Calculated properties

| formula | space group | system | method | remark | heat of formation [eV per atom] |
|---|---|---|---|---|---|
| PbSi6C5Ge2 | R3m, rhombohedral | - | DFT (PBE) | doubtful: it includes the strain energy of another functional's geometry | 0.39 |
| diantimony trioxide (Sb2O3) | - | ultrathin sheet | DFT (PBE) | - | -1.01 |
| Ge3Hf3N8 | P-6 | - | DFT (PBEsol) | doubtful: it includes the strain energy of another functional's geometry | -0.73 |
| SnVOF5 | C2/m, monoclinic | - | PBE+U | - | -2.78 |
| Ru4SiPb | P-6m2, hexagonal | - | SevenNet-l3i5 (machine-learned potential) | - | 0.29 |
| Co2BO3F | Pnma, orthorhombic | - | PBE+U | - | -2.09 |
| NbSiC2 | P6_3mc, hexagonal | - | DFT (PBEsol) | - | 0.13 |
| Ga2AlN3 | R3, rhombohedral | - | PBE+D3(BJ) | - | -1.01 |